Within revTPSS, the indium scandium zinc oxide InScZnO₄ (R3m) (biaxially strained by +2% in the (0001) plane) is found to have a theoretical band gap of 1.76 eV.
Within r2SCAN-L, W₄Ir₂PtAg intermetallic (Pmm2) (biaxially strained by +0.5% in the (001) plane) is found to have a theoretical band gap of 0.00 eV.
NbW₂Re₄ intermetallic (I4mm) was studied in LDA, where its theoretical band gap equals 0.00 eV.
In3Ga3P2Sb3As (P1) was studied in PBEsol, where its theoretical band gap equals 0.00 eV.
Within HSE06, the lead cadmium sulfide Pb₂CdS₃ (I4/mmm) is found to have a theoretical band gap of 0.85 eV.
Zr₂CN (C2/m) was studied in r2SCAN, where its theoretical band gap equals 0.00 eV.
Within HSE06, Sr2ScBiSn2O9 (Cmmm) is found to have a theoretical band gap of 3.42 eV.
C₆F₄I₂ (P2₁/c) (0.5 GPa) was studied in HSE12, where its theoretical band gap equals 4.40 eV.
Sc₂Ge₂Te₇ (C2/m) was studied in HSE06, where its theoretical band gap equals 0.00 eV.
Within PBEsol, TiCoNi₂ intermetallic (P4/mmm) (biaxially strained by +1% in the (001) plane) is found to have a theoretical band gap of 0.00 eV.
Within PBEsol, the barium gold indium silicide Ba₂Au₄InSi₃ (P-4m2) is found to have a theoretical band gap of 0.00 eV.
Within HSE06, Sr4SeTe3 (Cmmm) (-1.2% uniaxial strain along [100]) is found to have a theoretical band gap of 2.51 eV.
the barium indium aluminum oxide BaInAlO₄ (I4mm) was studied in LDA+U+SOC, where its theoretical band gap equals 1.02 eV.
C₂N₄O₄Te₃ (C2/c) (+2% uniaxial strain parallel to [100]) was studied in PBEsol+D3(BJ), where its theoretical band gap equals 0.77 eV.
In₅Ga₂As₂Sb₅ (R3m) was studied in r2SCAN, where its theoretical band gap equals 0.00 eV.
the strontium niobium nitride Sr₃NbN₃ (Cmcm) was studied in DD-PBE0, where its theoretical band gap equals 1.52 eV.
Within HSE06, Ge4S3Se (Pmm2) is found to have a theoretical band gap of 0.83 eV.
Within r2SCAN+D3(BJ), CuClI (P-1) (+1.5% uniaxial strain along [100]) is found to have a theoretical band gap of 0.00 eV.
C₆H₈Cl₆Cu₂N₄ (P-1) (biaxially strained by -2.4% in the (001) plane) was studied in rVV10 (remark: not the ground state), where its theoretical band gap equals 0.22 eV.
the yttrium oxide Y₅O₇ (C2/m) (+3% uniaxial strain parallel to [010]) was studied in HISS, where its theoretical band gap equals 0.00 eV.
Within HSE06, V4PbC2As (P-6m2) (on the lattice of V4GaC2As) is found to have a theoretical band gap of 0.00 eV.
the titanium niobium molybdenum selenide Ti₂NbMoSe₈ (Cm) was studied in r2SCAN+rVV10, where its theoretical band gap equals 0.00 eV.
YPdAu₄ intermetallic (Cmcm) was studied in PBEsol, where its theoretical band gap equals 0.00 eV.
TaSn₂SSe₅ (P3m1) (biaxially strained by -1.5% in the (0001) plane) was studied in HSE06+D3(BJ), where its theoretical band gap equals 0.00 eV.
Mo₃V₂ intermetallic (P4/mmm) was studied in BEEF-vdW, where its theoretical band gap equals 0.00 eV.
Within HSE06, LuBiH2O2S2 (Pm) is found to have a theoretical band gap of 3.18 eV.
BaSCl (C2/m) was studied in HSE06, where its theoretical band gap equals 3.20 eV.
Within mBEEF, Ga₆BN₂As₅ (Cm) is found to have a theoretical band gap of 0.43 eV.
Within WC, Hf₂CSe (P6₃/mmc) ((0001) plane strained biaxially by +2.4%, remaining dimensions unchanged) is found to have a theoretical band gap of 0.00 eV.
BaSn intermetallic (R-3m) was studied in HSE06, where its theoretical band gap equals 0.00 eV.
Within SCAN0, Mg₆SSeTe₄ (P3m1) is found to have a theoretical band gap of 3.63 eV.
Within HSE03, Ni₅Co₂Sn intermetallic (I4/mmm) is found to have a theoretical band gap of 0.00 eV.